First-principles data

| formula | space group | functional | remark | net magnetic moment [μB per atom] |
|---|---|---|---|---|
| triclinic Nd2(C2H10N2)(SO4)4 | P-1 | r2SCAN+D4 | 4f moments left out | 0.00 |
| triclinic Te16O33 | P1 | r2SCAN+rVV10 | - | 0.00 |